First-principles data

Pd5Au2Te in I4/mmm by r2SCAN -> mean net atomic charge of Pd from Bader analysis -0.03 e, mean net atomic charge of Au from Bader analysis -0.12 e, mean net atomic charge of Te from Bader analysis 0.38 e
LaPt2Ge2 in P21/c by r2SCAN -> N_5d(E_F) of La in states/(eV·La atom) 0.55, N_4f(E_F) of La in states/(eV·La atom) 0.076, N_5d(E_F) of Pt in states/(eV·Pt atom) 0.22, N_4s(E_F) of Ge in states/(eV·Ge atom) 0.053, N_4p(E_F) of Ge in states/(eV·Ge atom) 0.29